PBEsol on r2SCAN+rVV10 geometries predicts that perovskite SrTiO3 with 1 Mg for Ti and 1 W for Ti in 4 formula units (lowest arrangement found, stress-free, space group P-1, pseudocubic axes a ≤ b ≤ c) (remark: not checked against measurements; its symmetry isn't settled) has an average BEC of O along a of -2.80 e, an average Born effective charge of O along the b axis of -2.80 e and a site-averaged BEC of O along c of -2.83 e.